At the SOGGA level, tetragonal Co$_8$Ir (I4/mmm) shows a net magnetic moment μ of 1.45 μ_B/atom.
At the mBJ level, monoclinic KOTl (C2/m) shows an electron effective mass m* of 0.50 mₑ.
At the vdW-DF-C09 level, Sr2CdO3 (I4/mmm) shows an electron effective mass m* of 0.31 mₑ.
According to LDA, AlB4N5 (I-4) (+3% uniaxial strain along [001], other dimensions held) has a calculated E$_g$ (direct) of 4.337 eV.
At the TASK level, bismuthinite (bismuth sulfide) (Pnma) (under uniaxial strain of -3% in the [001] direction) shows a calculated energy gap of 2.20 eV. In the lab, unstrained Bi2S3 (Pnma) shows a band gap of 1.3 eV (298 K).
According to GGA-PBEsol, rhombohedral As$_2$LiO$_6$Os (R3) has a net magnetic moment μ of 0.30 μ_B/atom.
According to optB88-vdW, trigonal Se$_6$SnTaTi (P3m1) (remark: doubtful: it includes the strain energy of another functional's geometry) has an enthalpy of formation of -0.70 eV/atom.
At the HSE level, tetragonal GePb$_4$Se$_2$Te$_3$ (I4mm) (at the lattice parameters of Pb$_4$SnSe$_2$Te$_3$) shows a calculated E$_g$ (direct) of 1.149 eV.
According to r2SCAN-L, L12 FePd$_3$ has an average volume per atom of 14.6 A^3/atom.
At the AM05 level, monoclinic C$_4$Hf$_2$NbSc (P2/m) shows a DOS within ~0.2 eV of E$_F$ of 0.165 states/eV per atom.
At the PET-OMAD-S (machine-learned potential) level, Pd4Cd3 (R-3) (remark: doubtful: the cell is unstable against strain in DFT) shows an elastic tensor component C$_{11}$ of 219.6 GPa, an elastic tensor component C$_{12}$ of 113.7 GPa, an elastic tensor component C$_{13}$ of 82.41 GPa, an elastic tensor component C$_{33}$ of 250.7 GPa and an elastic tensor component C$_{44}$ of 20.29 GPa.
According to r²SCAN, rhombohedral CaO$_8$Se$_2$Tl$_2$ (R$\bar{3}$m) (at the lattice parameters of SrTl$_2$Se$_2$O$_8$) has an electron effective mass m* of 0.73 mₑ.